DFT results

Task: estimate the DFT-PBEsol result for tetragonal Cu4 S3 Se1 in P-4m2, No. 115.
Answer: lowest optical phonon at the zone centre (negative if imaginary) 65.63 cm⁻¹